{"compound": "underdense amorphous InGaZnO₄ of density 5.53 g/cm³", "system": "O atom (bonded to 2 In and 3 Zn; 3.42 Å from the defect) at an O vacancy (charge 0; the missing O was bonded to 1 In, 1 Ga and 1 Zn; nearest metals Ga at 1.5 Å, Zn at 1.7 Å, In at 2.1 Å, Ga at 2.8 Å and Ga at 3.3 Å)", "method": "DFT-r2SCAN", "remark": "such values missed their lab check; a learned potential made the glass", "¹⁷O quadrupolar coupling constant C_Q [MHz]": -1.54, "EFG asymmetry parameter η": 0.57}